First-principles data

Q: What does ωB97M-V//ωB97X-D3(BJ) give for the gas-phase dissociative ionization e⁻ + CoCp(CO)(CNMe) → CoCp(CNMe) + CO⁺ + 2 e⁻ (CNMe: methyl isocyanide) (remark: not checked against measurements)?
A: The thermochemical threshold energy at 0 K is 15.27 eV.

Q: What does r2SCAN ΔSCF on r2SCAN+rVV10 geometries give for a surface Zn atom (bonded to 4 O; 1.3 Å below the adsorbate-free surface's top heavy atom) beside intact adsorbed trisilylamine on hydroxylated wurtzite ZnO(0001) surface with 5.6 OH per nm² in bridge sites (at a coverage of 0.92/nm²) (remark: its lab check passed, but had no case like this; the slab has an unscreened polarization field; at best metastable, as a reacted form is lower; a bond of the surface opens)?
A: The final-state (screening) part of the Zn 2p3/2 shift (relative to the substrate's own line) is 0.19 eV.

Task: estimate the ωB97X-D3(BJ) result for SiH2Cl2 + GeH2 → GeH3SiHCl2 (insertion, gas phase).
Answer: Si-H distance (reacting bond in the first reactant) 1.47 Å, Si-H Mayer bond order (reacting bond in the first reactant) 0.94 and Hirshfeld charge on the Si in the first reactant 0.35 e

Task: estimate the G₀W₀@r2SCAN + r2SCAN relaxation energies result for a Rh_Ga center in GaP (remark: less sure for a partly filled d or f shell; a charge may not be stable; not converged with the cell's size; not checked against measurements).
Answer: transition level above valence band (+2/+1) 0.09 eV

Q: What does DFT-HSE06 give for a Ge dangling bond (backed by two Si and one Ge) with added OH near the interface of SiO2 on relaxed Si0.5Ge0.5(001) (0.9 Å into the Si0.5Ge0.5 from interface 1) (remark: one site in one model)?
A: The net spin moment (charge state 0) is 0.00 μB.

Task: estimate the PBE0-D3(BJ) on r2SCAN+rVV10 geometries result for one Ar atom in GeSe glass (most stable location in one simulation box, center-to-nearest-atom distance in undisturbed glass: 3.36 Å, shortest contact: Ar···Se 3.46 Å) (remark: not checked against measurements; a learned potential made the glass).
Answer: solution energy (from the free gas, negative if bound) -0.19 eV

Q: What does DFT-r2SCAN give for an O atom (bonded to 3 In and 1 Ga; 2.76 Å from the defect) at interstitial H (charge -1; as a hydroxyl; nearest metals Zn at 2.4 Å, Ga at 2.4 Å, Ga at 2.5 Å, Ga at 2.7 Å and In at 2.9 Å) in amorphous In-Ga-Zn oxide (In:Ga:Zn = 3:2:1) (remark: not checked against measurements; a learned potential made the glass; metals trap two of the electrons, and in HSE06 such forms are almost never as stable as charge +1; includes a lasting rearrangement of the glass; without the cell's charged background, about 0.2 eV higher per unit of positive charge; with the core hole its sign may differ)?
A: The initial-state O 1s binding-energy shift (relative to its element's mean in the defect-free film) is 0.17 eV and the initial-state O 1s binding-energy shift (relative to the same atom without the defect) is 0.25 eV.

Q: What does rev-vdW-DF2 give for an ordered monolayer of the thiol C2H6S (R-SH → RS* + ½ H2, R = ethyl) on bare Pt(111) surface (grafting density 5 molecules/nm², 1 per simulation cell) (remark: this kind of calculation missed its lab check; such changes were mostly too negative)?
A: The change in work function on coating is -2.37 eV.

Task: estimate the DFT-HSE06 result for a Si dangling bond (backed by two Si and one Ge) with added NH2 near the interface of HfO2/SiO2 on Si0.75Ge0.25(001) strained to Si (0.5 Å into Si0.75Ge0.25 from interface 1 (top (001) face of Si0.75Ge0.25, in contact with SiO2)) (remark: one site in one model; shallow levels aren't counted; a lower structure may be missing; its depth differs with its charge).
Answer: stable charge across the gap of Si0.75Ge0.25 0.00 e

Q: What does RPBE on r2SCAN+rVV10 geometries give for a shorted capacitor of wurtzite Al0.67Sc0.33N (0001) on Mo(110) and under W(110) (8 cation planes thick, ordered alloy with zigzag chains of the rarer cation, bcc Mo and bcc W strained to fit the film, abrupt single-domain model, polarized away from the top interface) (remark: not checked against measurements)?
A: The out-of-plane electric field in the film (negative if it opposes the polarization) is 2.5 MV/cm.

Q: What does LAK on r2SCAN geometries give for an H on metal at an O vacancy holding one H (charge +1) in amorphous multicomponent oxide with In, Ga and Zn cations in a mole ratio of 1:1:4 (remark: such values missed their lab check, which had only other elements; a learned potential made the glass; some sites include a lasting rearrangement of the glass)?
A: The size of the quadrupole coupling C_Q of ²H (mean over 18 sites) is 0.054 MHz, the size of the quadrupole coupling C_Q of ²H (lowest of 18 sites) is 0.036 MHz, the size of the quadrupole coupling C_Q of ²H (highest of 18 sites) is 0.099 MHz, the scatter (1σ) of the size of the quadrupole coupling C_Q of ²H (over 18 sites) is 0.017 MHz, the size of the quadrupole coupling C_Q of ²H (mean over the 6 sites where it's bonded to 1 Ga and 1 Zn) is 0.065 MHz and the size of the quadrupole coupling C_Q of ²H (mean over the 3 sites where it's bonded to 2 Zn) is 0.048 MHz.

Task: estimate the DFT-r2SCAN result for the V_Al–C complex in Ru2Al3 (space group I4/mmm, tetragonal) (minimum-energy Al position, C coordination: 4 Ru + 1 Al) (remark: rough, from a coarse k-mesh).
Answer: relaxation volume -2.6 Å³